Computed values

## Rh3SbZn2 in P-3m1, (11-20) face, 6.5 Å slab
WC results
work function: 4.53 eV

## Ca2Cu4GeSi in P-3m1, (10-10) face, 7.1 Å slab
PET-OMAD-S (machine-learned potential) results
surface energy: 1.33 J/m2

## Al6InSb7 in R3m, neutral Al vacancy (site 6 of 6), supercell of 42 atoms
r2SCAN meta-GGA results
mean outward shift of the defect site's first shell of neighbours: -0.191 Å
largest shift of a host atom: 0.262 Å

## Hf5CuZn4 in P4/mmm
GGA-PBEsol results
volume: 17.1 Å³/atom

## YZnZr in Cmcm
r2SCAN meta-GGA results
lattice constant a: 3.396 Å
lattice constant b: 16.02 Å
lattice constant c: 5.008 Å

## MgN5Zr4 in I4/m, neutral Zr vacancy, supercell of 30 atoms
GGA-PBEsol results
density of states within about 0.4 eV of the Fermi level: 0.186 states/eV per atom

## Hf6NS in P-31c, neutral N vacancy, 32-atom cell
r2SCAN meta-GGA results
mean outward shift of the defect site's first shell of neighbours: 0.011 Å
largest shift of a host atom: 0.039 Å

## CdMg2O5Zn2 in C2, neutral Zn vacancy, 30-atom supercell, referenced to the pure elements
r²SCAN+D3(BJ)-ATM results
formation energy: 6.76 eV

## Mg4LaZn8 in C2/m, Mn substituting for Mg, 1 in 8
HSE06 hybrid DFT results
substitution energy: 0.23 eV

## MnTa2W in Fm-3m, (110) face, 6.6 Å slab
DFT-LDA results
remark: doubtful: it includes the strain energy of another functional's geometry
surface energy: 3.56 J/m2

## W5Ta3Mo in Imm2
r2SCAN meta-GGA results
volume: 16.5 Å³/atom

## CoPt3Se8 in R-3m, ultrathin sheet, thickness of 2 layers
GGA-PBEsol results
remark: doubtful
work function: 5.48 eV

## Ni3Sn in I4/mmm, (100) face, 5.6 Å slab
HSE06 hybrid DFT results
work function: 4.52 eV

## InLi4Sc3Te8 in C2/m
HSE06 hybrid DFT results
density: 5.226 g/cm³
mean distance to the nearest neighbour: 2.910 Å
lattice constant a: 13.65 Å
lattice constant b: 8.375 Å
lattice constant c: 9.902 Å
β of the conventional cell: 133.2 °

## Ba3Hf2O9Y in P-3m1, neutral Ba vacancy (site 1 of 2), supercell of 30 atoms
r²SCAN+rVV10 results
density of states within about 0.4 eV of the Fermi level: 0.858 states/eV per atom

## N6NbTi3Zr2 in Pm, neutral Zr vacancy (site 2 of 2), supercell of 24 atoms
r2SCAN meta-GGA results
density of states within about 0.4 eV of the Fermi level: 0.352 states/eV per atom

## Mo2S5SeTi in Cm, ultrathin sheet, thickness of 2 layers
rVV10 results
cleavage energy: 0.50 J/m2

## Ba2Ag2Cu2SeS3 in Cm
DFT-LDA results
volume: 21.0 Å³/atom

## Al2GeSnSr3 in Imm2, (100) face, 4.3 Å slab
r2SCAN meta-GGA results
surface energy: 0.79 J/m2

## SeTi in Pnma
GFN1-xTB (tight binding) results
density of states within about 0.4 eV of the Fermi level: 3.296 states/eV per atom

## Lu3ScIn2F14 in Imm2
r2SCAN meta-GGA results
median energy of the optical transitions: 9.643 eV
energy of mixing from Sc2InF7 and Lu2InF7 in the Cmmm structure: 2.788 meV/atom

## Pt4AlGa in Pmc21
GGA-PBEsol results
formation energy: -0.63 eV/atom

## HfN4U3 in Pm-3m
LDA (VWN) results
magnetic moment: 0.21 μB/atom

## TiTa2Ru4Al in R-3m, (11-20) surface, 6.5 Å film
WC results
work function: 4.45 eV

## AsMg2N3 in Cmc2_1, N-site Se (next to 1 As), substituted fraction x = 1/24
r²SCAN+rVV10 results
calculated widest gap near the Fermi level: 1.664 eV
calculated gap between filled and empty levels: 0.705 eV

## Co6Ti5Zn in Immm
PET-OMat-S (machine-learned potential) results
volume: 12.9 Å³/atom

## Ga2Mg5 in C2/c, (001) face, 11.3 Å slab
HSE06 hybrid DFT results
density of states within about 0.2 eV of the Fermi level: 0.331 states/eV per atom

## Cl6NbRb2 in Fm-3m
r²SCAN+D3(BJ) results
density of states within about 0.4 eV of the Fermi level: 0.787 states/eV per atom

## Y4Ni3PdAs4 in Pmm2
GGA-PBEsol results
density of states within about 0.4 eV of the Fermi level: 0.420 states/eV per atom

## CuMnSrTe3 in P2_1/m, (010) face, 6.2 Å slab
HSE06 hybrid DFT results
magnetic moment: 0.67 μB/atom

## BaN3W in C2/m, (010) face, 3.9 Å slab
MACE-MPA-0+D3(BJ) (machine-learned potential) results
surface energy: 0.89 J/m2

## Mg3Pb5S7Se in Cm, neutral Se-on-Pb antisite (site 2 of 5), 48-atom cell
r2SCAN meta-GGA results
mean outward shift of the defect site's first shell of neighbours: 0.005 Å
largest shift of a host atom: 0.410 Å